| formula | symmetry | system | theory | remark | result |
|---|---|---|---|---|---|
| NiCu (001) | C2/m, no. 12 | 11.5 Å film | r2SCAN | - | net spin moment 0.22 Bohr magnetons per atom |
| WCo2Al | P4/mmm, no. 123 | - | MACE-MPA-0 (machine-learned potential) | - | incompressibility 260 GPa |
| Ba2Se3 | P-1 | (001) surface, 6.5 Å film | HSE06 | - | IP 4.41 eV |
| RhPdZnAl | P4mm | (110) surface, 6.4 Å film | BLYP | - | workfunction 4.16 eV |
| Mn2AgAl3 | P4/mmm | - | PBEsol | without LO-TO splitting | highest optical phonon frequency at Γ 347 cm-1 |
| CsLiCd3O4 | Cm | - | r2SCAN | - | incompressibility 76 GPa |
| In3AlAs4 | P-4m2 | neutral In-on-As antisite (next to 2 Al and 2 In), 32-atom cell, from the pure elements | LDA | doubtful: it includes the strain energy of another functional's geometry | energy of formation 2.11 eV |
| ScIn2Te4 | Imma, no. 74 | - | r2SCAN | - | atomic volume 33.7 Å³/atom |
| Fe5Ni (010) | C2/m, no. 12 | 14.6 Å film | vdW-DF2 | not the ground state; doubtful | workfunction 4.50 eV |
| Sc4AgCu | P4/mmm | - | HISS | - | net spin moment 0.45 Bohr magnetons per atom |
| Pd3Sb2S2 | I2_13, no. 199 | B_i⁰ center, 28-atom cell, from the pure elements | PBEsol | - | energy of formation 1.69 eV |
| monoclinic TiS2I2 | C2/m | neutral Ti on the I site, 30 atoms per supercell | vdW-DF-cx | - | total magnetization of the cell 3 Bohr magnetons; highest spin magnetic moment among all atomic sites 1.306 Bohr magnetons |